Computed values

HSE06 (partly with r2SCAN force constants) + T-matrix and Boltzmann transport run on zincblende SiC, substitutional Mn on the Si site (MnSi), uncharged, 3 unpaired e⁻ (remark: the same calculation in r2SCAN missed its lab check; leaves out scattering by the defect's spin or reorientation; rough, as its electronic state depends on the k-points; rough, as a distortion around the defect is nearly unstable) finished: phonon thermal conductivity at room temperature and a defect density of 1 × 10¹⁷ cm⁻³ = 498 W/(m K), phonon thermal conductivity at room temperature and a defect density of 1 × 10¹⁸ cm⁻³ = 419 W/(m K), κ_lat(300 K) at a defect concentration of 1×10¹⁹ cm⁻³ = 256 W/(m K), κ_latt(300 K) at a defect concentration of 1×10²⁰ cm⁻³ = 85.1 W/(m K), κph (T = 300 K, n_def = 1 × 10²¹ cm⁻³) = 15.2 W/(m K)